First-principles data

crystal & space group & system & method & remark & isotropic HFCC of magnesium-25 [MHz] & ²⁵Mg axial hyperfine parameter b (A∥ = a + 2b) [MHz] \\
\hline
MgO & Fm-3m & Sc on Mg's site next to a vacancy of O, charge 0, spin 1/2, about C2v symmetry, nucleus: Mg with 5 O at 2.07 to 2.13 Å, 2.94 Å from the atom with the most spin, mean of 2 alike & PBEsol on HSE06 geometries & the isotropic part lacks core polarization & 2.17 & 0.22 \\